DFT results

Ga(SH)S (space group Pca2$_1$)
functional: r²SCAN+rVV10
formation energy: -0.56 eV/atom

Ho$_3$Cu$_3$Sb$_4$ (space group I-43d)
functional: r²SCAN
formation energy: -0.82 eV/atom

Ti5CuSb3 (space group P63/mcm)
functional: r²SCAN
formation energy: -0.55 eV/atom

Co15SiB16 (space group Cm)
functional: r²SCAN
formation energy: -0.21 eV/atom